Calculated properties

low-density amorphous InGaZnO₄ (5.53 g/cm³), O atom (bonded to 2 In and 1 Ga; 2.54 Å from the defect) at an O vacancy holding one H (charge +1; as H on metal; the missing O was bonded to 1 In, 1 Ga and 1 Zn; nearest metals Ga at 1.7 Å, Zn at 2.0 Å, In at 2.3 Å, Ga at 2.8 Å and Ga at 3.3 Å) by HSE06 on r2SCAN geometries (remark: such values missed their lab check; a learned potential made the glass; includes a lasting rearrangement of the glass) → C_Q (e²qQ/h) of ¹⁷O 6.20 MHz